Computed values

| crystal | space group | system | method | remark | result |
|---|---|---|---|---|---|
| Rb2Li2ZrSe4 | C222, #21 | - | r²SCAN+rVV10 | - | formation energy per atom -1.50 eV atom⁻¹ |
| tetragonal As2O5 | - | - | HSE06 | - | theoretical band gap 3.66 eV |
| CrAsO4 | Pnma | - | r²SCAN+U | - | shear modulus G 67 GPa; E-modulus 166 GPa |
| β-NaVO3 | Pnma | - | r²SCAN+rVV10 | - | total magnetic moment per atom 0.00 Bohr magnetons per atom |
| Mg15TiSi8O32 | R-3m, #166 | - | r²SCAN0 | the magnetic order is undecided | total magnetic moment per atom 0.04 Bohr magnetons per atom |
| Pd4Te3I4 | P-1 | - | HSE06+D3 | - | theoretical minimum direct band gap 1.18 eV; theoretical electronic band gap E_g with SOC included 0.92 eV; ρ_calc 7.00 g/cc; formation energy ΔE_cp relative to the most competing phases 33 meV per atom |
| AgMg2AlTe4 | I-42m | (102) surface | r²SCAN+rVV10 | - | surface formation energy 0.47 J/m² |
| Zr5N2 | C2/c, #15 | (310) facet | r²SCAN+rVV10 | - | E_vac − E_F 3.55 eV |
| Sr2NiWO6 | I4/m | (101) surface | r²SCAN | - | adsorption energy for H2O bound to a cationic metal or metalloid centre -0.87 eV; adsorption energy for NH3 bound to a cationic metal or metalloid centre -0.73 eV; E_ads(H2O) − E_ads(NH3) on a metal or metalloid ion -0.15 eV |
| Co11Ga24P | I4/mmm | - | r²SCAN | - | K_0 127 GPa |
| Li2AgSn2 | I4_1/amd, #141 | (001) facet | r²SCAN+rVV10 | - | surface formation energy 0.84 J/m² |
| ZnGaSbTe | Pmn2_1, #31 | - | r²SCAN+rVV10 | - | formation energy per atom -0.35 eV atom⁻¹ |
| Ni6CuAl | P4/mmm, #123 | - | r²SCAN | - | largest atomic magnetic moment 0.62 μ_B; spontaneous magnetization 0.39 T; unsigned degree of spin polarisation at E_F 50 %; lowest energy among non-FM spin configurations, referenced to FM 42 meV per magnetic atom |
| In6MoO12 | R-3, #148 | chromium substitutional on indium | r²SCAN, against HSE06's band edges | - | donor level below the CBM 1.39 eV; ionization energy of the deepest defect level, measured from the nearer band edge 1.67 eV |
| LaCuSe2 | P2_1/c, #14 | - | r²SCAN | - | hydrogenic donor binding energy 20.5 meV; a_B* of a hydrogen-like donor 18.1 Å; static relative permittivity ε_r screening a point charge 19.1 |
| MgRu4Sn3 | I4/mmm, #139 | - | r²SCAN | - | formation energy per atom -0.15 eV atom⁻¹ |